First-principles data

We ran DFT (r2SCAN) on La2Mn2O5N (C2, #5) and found that its formation energy is -2.65 eV/atom. When KAgC2O5 (P1, #1) is calculated with DD-r2SCANH with spin-orbit coupling, the calculated band gap is 6.79 eV. When CaAuAs (P6_3/mmc, #194) is calculated with hybrid DFT (HSE06), the calculated band gap is 0.00 eV. When ScTiTe2 (P-3m1, #164) is calculated with DFT (PBEsol), the density is 6.47 g/cm³ and the states at Fermi level is 0.97 per eV per atom. When Rb2TlLu2F9 (P-3m1) is calculated with hybrid DFT (HSE06), the formation energy is -3.46 eV/atom. When PdAuHg (P4mm) is calculated with DFT (r2SCAN), the formation energy is -0.12 eV/atom. We ran r2SCAN+U on K2MnO3 (Imma, #74) and found that its formation energy is -1.77 eV/atom. We ran an independent-particle absorption spectrum (r2SCAN+D4, shifted to HSE06's gap) on (POCl3)(Cl2) (Pc, #7) (gap: HSE06, wavelength: 589, thickness: 500) and found that its Abbe number is 40.3.